According to HSE06 ΔSCF on r2SCAN+rVV10 geometries, a surface Hf atom (bonded to 4 O, and to O and C of the adsorbate; 0.7 Å below the adsorbate-free surface's top heavy atom) beside reacted AlMe2(OiPr) (split into C4H10AlO (on Hf and O) and CH3 (on Hf)) on bare monoclinic HfO2(001) (coverage 0.95 per nm²) (remark: its lab check passed, but had no case like this; the surface is metastable, as it has a lower form; its calibration, in a metal, may not carry over; other products may be lower; less sure for a transition metal in a compound) has a core-level Hf 4f7/2 binding energy (from the vacuum level of the adsorbate-free surface, calibrated to one measured line) of 22.15 eV.